Na2BeH4 (P21/m) | r2SCAN+rVV10 | calculated density 1.23 g/cc | decomposition energy (negative if stable) 9 meV/atom | atomization energy per atom 2.52 eV atom⁻¹
tetragonal HfSi2PoO8 (I-4m2) | DFT (r2SCAN) | calculated density 6.84 g/cc | decomposition energy (negative if stable) 30 meV/atom | atomization energy per atom 6.11 eV atom⁻¹
cubic Cs2PbCl6 (Fm-3m) | r2SCAN+rVV10 | calculated density 4.09 g/cc | decomposition energy (negative if stable) -67 meV/atom | atomization energy per atom 3.08 eV atom⁻¹
tetragonal AcMgSi (P4/nmm) | DFT (r2SCAN) | calculated density 5.85 g/cc | decomposition energy (negative if stable) 8 meV/atom | atomization energy per atom 3.81 eV atom⁻¹ | Fermi-level density of states 0.28 per eV per atom
tetragonal Ba4Bi2Te (I-42d) | r2SCAN+rVV10 | calculated density 6.20 g/cc | decomposition energy (negative if stable) -44 meV/atom | atomization energy per atom 3.85 eV atom⁻¹
brucite Mg(OH)2 | DFT (r2SCAN) | calculated density 2.42 g/cc | decomposition energy (negative if stable) -20 meV/atom | atomization energy per atom 4.28 eV atom⁻¹; vs expt.: density 2.39 g/cm³ (brucite, from specific gravity), cohesive energy 2007 kJ/mol, or 4.16 eV per atom (standard enthalpy of atomization)
orthorhombic ErBiO3 (Pnma) | DFT (r2SCAN) | calculated density 9.20 g/cc | decomposition energy (negative if stable) 94 meV/atom
Mg2Pt2SnSi (I-42d) | DFT (r2SCAN) | calculated density 8.53 g/cc | decomposition energy (negative if stable) 81 meV/atom | atomization energy per atom 4.46 eV atom⁻¹ | Fermi-level density of states 0.40 per eV per atom
rhombohedral ordered ZnGa0.5Al1.5O4 (R-3m) | DFT (r2SCAN) | calculated density 5.04 g/cc | decomposition energy (negative if stable) 6 meV/atom | atomization energy per atom 5.48 eV atom⁻¹
tetragonal UAsTe (P4/nmm) | DFT (r2SCAN) | calculated density 9.29 g/cc | decomposition energy (negative if stable) 8 meV/atom | atomization energy per atom 4.54 eV atom⁻¹ | Fermi-level density of states 0.78 per eV per atom; vs expt.: UAsTe (UGeTe type, I4/mmm): density 9.836 g/cm³ (X-ray diffraction)
hexagonal PtIn (P6/mmm) | DFT (r2SCAN) | calculated density 12.54 g/cc | decomposition energy (negative if stable) 20 meV/atom | atomization energy per atom 4.65 eV atom⁻¹ | Fermi-level density of states 0.24 per eV per atom
monoclinic As2TeS2 (P2_1/c) | r2SCAN+rVV10 | calculated density 4.38 g/cc | decomposition energy (negative if stable) 10 meV/atom | atomization energy per atom 3.08 eV atom⁻¹
Lu2HgS4 (P-1) | DFT (r2SCAN) | calculated density 6.28 g/cc | decomposition energy (negative if stable) 32 meV/atom | atomization energy per atom 4.69 eV atom⁻¹
NaVO2(OH)2 (P212121) | DFT (r2SCAN) | calculated density 2.65 g/cc | decomposition energy (negative if stable) 52 meV/atom | atomization energy per atom 4.63 eV atom⁻¹
rhombohedral Eu2BN2Cl (R-3m) | DFT (r2SCAN) | calculated density 5.31 g/cc | decomposition energy (negative if stable) -31 meV/atom | atomization energy per atom 5.26 eV atom⁻¹ | Fermi-level density of states 0.04 per eV per atom
trigonal Ti3As4Se2S4 (P-3m1) | DFT (r2SCAN) | calculated density 4.14 g/cc | decomposition energy (negative if stable) 0 meV/atom | atomization energy per atom 4.25 eV atom⁻¹ | Fermi-level density of states 0.19 per eV per atom
TaRuP (Pnma) | DFT (r2SCAN) | calculated density 12.42 g/cc | decomposition energy (negative if stable) -55 meV/atom | atomization energy per atom 6.70 eV atom⁻¹ | Fermi-level density of states 0.20 per eV per atom
trigonal Li2SnF6 (P-31m) | r2SCAN+rVV10 | calculated density 4.36 g/cc | decomposition energy (negative if stable) -82 meV/atom | atomization energy per atom 4.37 eV atom⁻¹
tetragonal Li8Pd5H7 (I4mm), spin polarisation off | DFT (r2SCAN) | calculated density 4.89 g/cc | atomization energy per atom 2.91 eV atom⁻¹ | Fermi-level density of states 0.10 per eV per atom
ReAlSi (Fdd2) | DFT (r2SCAN) | calculated density 9.97 g/cc | atomization energy per atom 5.65 eV atom⁻¹
Th16As2O29 (I-42m), no spin | DFT (r2SCAN) | calculated density 9.56 g/cc | atomization energy per atom 7.74 eV atom⁻¹
trigonal NiSi3As (P-3m1) | DFT (r2SCAN) | calculated density 4.02 g/cc | atomization energy per atom 4.49 eV atom⁻¹ | Fermi-level density of states 0.257 per eV per atom
C15 YIr2 | DFT (PBE) | calculated density 14.44 g/cc | atomization energy per atom 7.09 eV atom⁻¹ | Fermi-level density of states 0.56 per eV per atom
Rb4HfO4 (P-1) | DFT (r2SCAN) | calculated density 4.73 g/cc | decomposition energy (negative if stable) -73 meV/atom | atomization energy per atom 4.53 eV atom⁻¹